Ca$_{3}$As$_{2}$ (tricalcium diarsenide) (space group P$\bar{3}$m1)
functional: PET-MAD-S 1.6 (machine-learned potential)
remark: doubtful: it relaxed to a cell whose proportions differ from the given one's by over 8%
volume per atom: 28 Å^3/atom

La$_{2}$C (space group P4/mmm)
functional: LDA
volume per atom: 25 Å^3/atom